Calculated properties

Li2O6SSi in R3 by mBEEF => calculated E_g 5.8 eV
ZrSnTe4 in Cmc21, +2.25% uniaxial strain along [010], other dimensions held by r2SCAN+D3(BJ) => calculated E_g 0.4 eV
Mg2Pb5S5Se2 in Cm, -1% uniaxial strain along [010] by HSE => calculated E_g 1.0 eV
Pb5SSe3Te in I4mm by HSE => calculated E_g 0.8 eV
Ti7InN2 in Fm-3m by GGA-PBEsol => calculated E_g 0.0 eV
thulium oxysulfide (Tm2O2S) in P-3m1 by LDA (VWN) => calculated E_g 0.0 eV
Pt3Rh in Pm-3m, under biaxial strain of +2.4% in the (001) plane by GGA-PBEsol => calculated E_g 0.0 eV
Li2NiO2 in P-3m1, spins parallel by r2SCAN50 => calculated E_g 9.4 eV
scandium phosphide (ScP) in P-6m2, +3% strain along the [11-20] axis, no transverse cell relaxation by HSE => calculated E_g 0.0 eV [expt.: unstrained ScP (Fm-3m): band gap = 1.1 eV (p to d gap)]
Cu2MgZn6 in C2/m by GGA-PBEsol => calculated E_g 0.0 eV
Al2SSe2 in I41md, P = 2 GPa by r²SCAN => calculated E_g 3.0 eV
Al2Ga3Zr3 in Pmmm, under biaxial strain of +1.5% in the (100) plane by optB86b-vdW => calculated E_g 0.0 eV